Computed values

DFT-PBEsol gives Cu6S5Se (Cm) (ε_biax = -0.8% in the (010) plane) a volume of 16.5 Å³/atom.
MACE-MPA-0 (machine-learned potential) predicts that Nb2CrSi6 (C222) has a shear modulus (Hill average) of 143.5 GPa, a Young's modulus (Hill average) of 349.9 GPa, a Poisson's ratio (Hill average) of 0.219, a longitudinal speed of sound in a polycrystal of 8.584 km/s, a transverse speed of sound in a polycrystal of 5.149 km/s and an elastic Debye temperature of 706.2 K.
DFT-PBEsol predicts that L12 ScAl3 (Pm-3m) has a volume of 16.8 Å³/atom.
revPBE+D3(BJ) gives Ga4P3As (Cm) (+3% uniaxial strain along [010]) an electron effective mass of 0.10 m_e.
DFT-PBE predicts that MoWAl2N4 (P3m1) (-1.5% uniaxial strain along [0001]) has a density of states within about 0.4 eV of the Fermi level of 0.593 states/eV per atom.
DFT-PBE gives stannite-type CuInSe4Zn2 (0.5 GPa) a lattice constant a of 5.785 Å, a lattice constant c of 11.60 Å, a density of 5.349 g/cm³ and a mean distance to the nearest neighbour of 2.468 Å.
vdW-DF-cx predicts that Mg2O5Zn3 (R3m) (uniaxially strained by -1% along [0001]) has an electron effective mass of 0.22 m_e.
DFT-PBE predicts that CsBrF (I4/mmm) (-1.5% biaxial strain in the (001) plane) has an energy relative to the unstrained cell of 1.829 meV/atom and a mean in-plane stress, positive in tension of -0.663 GPa.
DFT-PBE predicts that brookite (O2Ti) has an energy relative to the anatase structure of 14.98 meV/atom.
DFT-r2SCAN gives hexagonal Li3Sb (P63/mmc) a calculated band gap of 0.81 eV. In experiments on Li3Sb (P63/mmc), the band gap is 1.0 eV (hexagonal, n-type).
DFT-PBEsol gives Ge5SSe2Te2 (Cm) (ε_biax = -1.5% in the (001) plane) a volume of 22.6 Å³/atom.
CHGNet 0.3.0 (machine-learned potential) gives HfO6Sr2Zr (I4/m) (ε_biax = -0.5% in the (001) plane) a volume of 14.0 Å³/atom.